Q: What does r2SCAN+U+rVV10 give for Cu2In2O5 (#33)?
A: The formation energy per atom is -1.43 eV/atom.

Task: estimate the r²SCAN result for BaPtBi (P-6m2).
Answer: formation energy per atom -0.89 eV/atom

When MgSeO3 (phase not stated) is measured, the formation enthalpy is -899.75 kJ/mol, or -1.8651 eV/atom (298 K).
Q: What does r²SCAN give for MgSeO3 (magnesium selenite) (#62)?
A: The formation energy per atom is -1.75 eV/atom.

Q: What does r2SCAN+rVV10 give for Pb2TeO5 (#15)?
A: The formation energy per atom is -1.31 eV/atom.

Task: estimate the r2SCAN+rVV10 result for Ba2HfS4 (#139).
Answer: formation energy per atom -2.26 eV/atom

Task: estimate the r²SCAN result for Ho5Th3Os2Al2 (#216).
Answer: formation energy per atom -0.28 eV/atom

Q: What does r²SCAN give for La2RuSi3 (Fmmm)?
A: The formation energy per atom is -0.77 eV/atom.

Task: estimate the r2SCAN+U result for zircon-type titanium orthosilicate.
Answer: formation energy per atom -3.09 eV/atom

Task: estimate the GGA-PBEsol result for Ti2Al5Ge (#65).
Answer: formation energy per atom -0.42 eV/atom

Q: What does r2SCANh give for Mg23SnMo8N32 (Cm)?
A: The formation energy per atom is -0.93 eV/atom.

In experiments on Li2MoO4 (R-3), the formation enthalpy is -363.36 kcal/mol (298 K).
Q: What does HSE give for phenacite-type dilithium molybdate?
A: The formation energy per atom is -2.19 eV/atom.

Q: What does r2SCAN+rVV10 give for W3SeF16 (P-1)?
A: The formation energy per atom is -2.73 eV/atom.